Calculated properties

r²SCAN+rVV10 predicts that a single ruthenium adatom at a close-packed step of Cu(100) (remark: the adatom is metastable, as it's lower once it enters or rearranges the surface) has a nearest-neighbour distance to Cu at the foot of the step of 2.46 Å, a Bader partial charge at the base of the step of -0.04 e and a magnitude of the Hirshfeld-partitioned spin moment at the step foot of 2.07 μB.